a parallel bilayer of GaSe-type InS sliding from AbbA BccB to AbbA CaaC stacking, sites lettered from the bottom, anions in capitals; DFT-LDA (remark: not checked against measurements); 2D stiffness coefficient C11 of a single layer 65.2 N/m; 2D stiffness coefficient C12 of a single layer 19.6 N/m
parallel bilayer of MoGe2N4 sliding from AbBcBbA BcCaCcB to AbBcBbA CaAbAaC stacking, sites lettered from the bottom, anions in capitals; DFT-LDA (remark: not checked against measurements); 2D stiffness coefficient C11 of a single layer 472.9 N/m; 2D stiffness coefficient C12 of a single layer 156.1 N/m